one Mo atom on free-standing graphene with a four-atom hole (one C and its three neighbours) whose 6 rim atoms each carry one H, at the transition state for passing through by r²SCAN+rVV10 → shortest Mo-H distance 2.13 Å